Simulation summary

[LDA] In3Bi3Te5Se (space group Cm) (remark: doubtful: it includes the strain energy of another functional's geometry): energy of mixing from InBiTe2 and InBiSe2 in the R3m structure = 8.771 meV/atom